Compound, Space group, Case, Method, Remark, Result
4H-SiC with SiO2 films on its polar faces, -, Si atom (bonded to 1 O at 1.66 Å and 2 C at 1.88 Å; 1.8 Å from the defect's centre; 0.9 Å into the 4H-SiC from the interface at the Si face (0001) of 4H-SiC) at a C vacancy (charge 0; 1.3 Å into the 4H-SiC from the interface at the Si face (0001) of 4H-SiC) in a stack, PBEsol ΔSCF on HSE06 geometries, atoms' shifts narrowly missed their lab check; one small model of the interface; atoms move off their sites; the frozen core made Si's shifts 12% too large in test molecules, core-level Si 2p binding-energy shift (relative to the mean line inside the 4H-SiC without the defect) 0.36 eV; initial-state part of the Si 2p shift (relative to the mean line inside the 4H-SiC without the defect) 0.52 eV; final-state (screening) part of the Si 2p shift (relative to the mean line inside the 4H-SiC without the defect) -0.16 eV
Ti2CN, I41/amd, "Na migration by the interstitial mechanism, an ordered alloy", r2SCAN, -, Bader charge of Na (at the transition state) 0.74 e; magnetic moment of Na (at the transition state) 0 μB; relaxation volume (at the transition state) 20.0 Å³; shortest Na-N distance (at the transition state) 1.84 Å; shortest Na-C distance (at the transition state) 2.00 Å; shortest Na-Ti distance (at the transition state) 2.05 Å
amorphous In-Ga-Zn-O (In:Ga:Zn = 2:3:1), -, "O atom (bonded to 1 In and 2 Ga at 1.86 to 2.10 Å), defect-free quenched configuration #3", HSE06 on r2SCAN geometries, such values missed their lab check; a learned potential made the glass, quadrupole coupling C_Q of ¹⁷O 4.22 MHz
borophosphosilicate glass (BPSG) with 3 B and 2 P atoms per 14 Si atoms (Si28B6P4O75 cell), -, "reaction Si-O + CH3OH → Si-OCH3 + H-O of one molecule with one Si-O bond, scission of a representative 1.61 Å bond, with 4 O around the attacked silicon and 2 Si subtending 137° at the leaving oxygen", r2SCAN on r2SCAN+rVV10 geometries, not checked against measurements; the glass is a bond-switching model, energy of the molecule beside the bond before it reacts (relative to the free gas and the empty glass) 0.50 eV
"fluorinated monoclinic HfO2(-111), with 18.3 F per nm²", -, "C atom (bonded to H and 2 C, and to Hf of the surface) of intact adsorbed MgCp2, coverage 0.76 per nm²", r2SCAN on r2SCAN+rVV10 geometries, "the surface is metastable, as it has a lower form; partly dissociated, with a bond stretched by over 18%; a bond of the surface opens", "Bader charge of C (ground state) -0.38 e; Bader charge of C (with the core hole, counting its charge) -1.34 e; adsorbate's gain of Bader electrons with the core hole (which overstates the charge transfer) 0.24"
Si(001)–SiO2 interface, -, "Si atom (bonded to 1 Br at 2.22 Å and 3 Si at 2.32 to 2.40 Å; bonded to the added Br; 0.9 Å into the Si from the interface) at a Si dangling bond (backed by three Si, a model of the Pb1 centre) with added Br (charge 0; at the interface) in a stack", PBEsol ΔSCF on HSE06 geometries, atoms' shifts narrowly missed their lab check; one small model of the interface; the frozen core made Si's shifts 12% too large in test molecules, core-level Si 2p binding-energy shift (relative to the same atom without the defect) 0.55 eV; initial-state part of the Si 2p shift (relative to the same atom without the defect) 0.63 eV; final-state (screening) part of the Si 2p shift (relative to the same atom without the defect) -0.08 eV
beta-SiC, -, "N–vacancy complex (NC–VSi), 3C, charge state -1, point group C3v", HSE06 at r2SCAN's lattice, -, mean distance from N to 3 Si neighbours (for the defect's N) 1.769 Å
interstitial H in amorphous In-Sn oxide (In:Sn = 5:1), -, 155-atom sample no. 4, HSE06 + transition-state theory with r2SCAN prefactors, "a learned potential made the glass; the activation energy is too high, to judge by measurements on In-Ga-Zn oxides", "activation energy of the defect's diffusivity (charge +1, 100 to 400 °C) 1.45 eV; log10 of the diffusivity's Arrhenius prefactor in cm²/s (charge +1, 100 to 400 °C) -1.4"
gaseous GeH2(NHMe2), -, name: (dimethylamine)dihydridogermanium, G0W0@ωB97X-D3(BJ)//ωB97X-D3(BJ), not checked against measurements, "binding energy of occupied level 10 (counted from the highest, with levels of like energy grouped) 22.2 eV; binding energy of occupied level 11 (counted from the highest, with levels of like energy grouped) 24.0 eV; binding energy of occupied level 12 (counted from the highest, with levels of like energy grouped) 29.7 eV"
oxidative addition reaction IrH(CO)3 + SiH2Cl2 → IrH(SiH2Cl)Cl(CO)3 in the gas phase, -, -, PBE0-D3(BJ)//ωB97X-D3(BJ), the same calculation in ωB97M-V missed its lab check on transition metals' reaction enthalpies, reaction enthalpy at 298 K -40.4 kJ/mol
Ti(0001) (clean surface), -, "ordered monolayer of the carboxylic acid C13H26O2 (R-COOH → RCOO* + ½ H2, R = dodecyl), 4.49 molecules/nm², 1 per cell", optB88-vdW on rev-vdW-DF2 geometries, "this kind of calculation missed its lab check; r2SCAN+rVV10's magnetism here may be an artefact; such changes were mostly too negative; noisy by about 0.05 eV; a carboxylate has bent over, and binds through its carbon too; without spin, though the layer may be magnetic", change in work function on coating -1.39 eV
clean β-Ga2O3(010) slab, -, "Al atom (in C2H6Al; bonded to 2 C, and to 2 O of the surface) of reacted AlMe3 (split into C2H6Al (on Ga and O) and CH3 (on Ga)), 0.73 nm⁻² coverage", r2SCAN on r2SCAN+rVV10 geometries, "the surface is metastable, as it has a lower form; other products may be lower", "Bader charge of Al (ground state) 2.38 e; Bader charge of Al (with the core hole, counting its charge) 2.61 e; adsorbate's gain of Bader electrons with the core hole (which overstates the charge transfer) 0.31"